Ba4Hf3O10 (I4/mmm) / DFT (PBEsol) / volume: 15 Å³ per atom
In2AlP2As (P3m1), -4.5% biaxial strain in the (0001) plane / hybrid DFT (HSE06) / calculated band gap: 1.7 eV
MgMnCo$_2$ (P4/mmm) / hybrid DFT (HSE06) (remark: doubtful: it relaxed to a cell whose proportions differ from the given one's by over 8%; without LO-TO splitting) / highest zone-center phonon frequency: 247 cm⁻¹
Sn$_3$Te$_2$Se (P$\bar{3}$m1) / hybrid DFT (HSE06) / volume: 30 Å³ per atom